La4PtAu3Ge8 (Cm, monoclinic) by r²SCAN → cell volume per atom 21.9 Å3/atom
KAgReBr6 (P312) by MACE-MPA-0 (machine-learned potential) → cell volume per atom 35.6 Å3/atom